According to r²SCAN, a Ga atom (bonded to 6 O; 2.80 Å from the defect) at interstitial H (charge -1; as a hydroxyl; nearest metals Zn at 2.5 Å, Ga at 2.8 Å, In at 2.9 Å, Zn at 3.0 Å and Ga at 3.1 Å) in InGaZnO₄ quenched into the amorphous state at 270 K ps⁻¹ (remark: not checked against measurements; a learned potential made the glass; metals trap two of the electrons, and in HSE06 such forms are almost never as stable as charge +1; includes a lasting rearrangement of the glass; without the cell's charged background, about 0.2 eV higher per unit of positive charge; with the core hole its sign may differ) has a ΔEB(Ga 1s, initial state) with respect to the pristine-film Ga average of -0.23 eV and an initial-state Ga 1s core-level binding energy shift relative to the same atom in the defect-free structure of 0.29 eV. According to HSE06-D3(BJ)//r2SCAN+rVV10 with a ωB97M-V cluster correction, the reaction O-SiH3* + NH2 → O-SiH2* + NH3 (hydrogen abstraction by a radical; following O-H* + SiH3(NiPr2) → O-SiH3* + HNiPr2; the grafted Si is bonded to one O of the surface) on (101) surface of α-cristobalite SiO₂ with 4.9 Q³ silanols per nm² (cell area 1.63 nm²) (remark: not checked against measurements; depends by tenths of an eV on whether the radical is hydrogen-bonded; depends on whether the radical takes a hydrogen bond) has a reaction barrier with respect to the adsorbed initial state of 0.37 eV, an energy of the transition state with respect to the infinitely separated reactants of -0.09 eV, a reverse activation barrier Ea,r with respect to the adsorbed products of 1.18 eV and an overall kinetic barrier (largest E_later − E_earlier over all pairs of states, counting desorption) of 0.56 eV.